| Formula | Space group | System | Method | Result |
|---|---|---|---|---|
| tetragonal TiNbB$_2$ | P4/mmm | fixed TiNbC$_2$ cell | GGA-PBE | resistivity times mean free path, ρλ (mean over directions) 8.669 10⁻¹⁶ Ω m²; resistivity times mean free path, ρλ (in the basal plane) 8.773 10⁻¹⁶ Ω m²; resistivity times mean free path, ρλ (along c) 8.469 10⁻¹⁶ Ω m²; Poisson's ratio (Hill average) 0.281; longitudinal speed of sound in a polycrystal 9.015 km/s; transverse speed of sound in a polycrystal 4.976 km/s |
| NiMo | P4/mmm | - | GGA-PBEsol | resistivity times mean free path, ρλ (mean over directions) 5.304 10⁻¹⁶ Ω m²; resistivity times mean free path, ρλ (in the basal plane) 4.705 10⁻¹⁶ Ω m²; resistivity times mean free path, ρλ (along c) 7.117 10⁻¹⁶ Ω m²; Poisson's ratio (Hill average) 0.329; longitudinal speed of sound in a polycrystal 6.269 km/s; transverse speed of sound in a polycrystal 3.163 km/s |
| hexagonal Ru$_3$Rh | P$\bar{6}$m2 | - | GGA-PBEsol | resistivity times mean free path, ρλ (mean over directions) 5.455 10⁻¹⁶ Ω m²; resistivity times mean free path, ρλ (along c) 7.240 10⁻¹⁶ Ω m² |
| Co2AgTi | P-6m2 | - | GGA-PBE | resistivity times mean free path, ρλ (mean over directions) 9.733 10⁻¹⁶ Ω m²; resistivity times mean free path, ρλ (in the basal plane) 8.133 10⁻¹⁶ Ω m²; resistivity times mean free path, ρλ (along c) 16.05 10⁻¹⁶ Ω m² |